Calculated properties

According to transition-state theory on rev-vdW-DF2//r2SCAN+rVV10 (no better than guessing on published processes), the initial uptake of bis(ethylcyclopentadienyl)ruthenium after the inhibitor (dimethylamino)trimethylsilane (100 Pa; a full layer wherever it stays) on TiN(111), with a full layer of O in the places of the next N, and H on one O in three versus methylated amorphous SiO2 (a model of SiOCH), with 2.8 Si-CH3 and 1.4 OH per nm² (precursor at 10 Pa) (remark: this method missed its lab check on sticking probabilities; first steps on ideal surfaces, not a film's selectivity; one patch of a glass that a learned potential made; the slab may have a lower form; this approach missed its lab check on selectivity; uptake on oxidised TiN is rough) has a log10 of the uptake rate on oxidised TiN over that on SiOCH at 150 °C of 10.9, a log10 of the uptake rate on oxidised TiN over that on SiOCH at 250 °C of 7.9 and a log10 of the uptake rate on oxidised TiN over that on SiOCH at 350 °C of 6.1.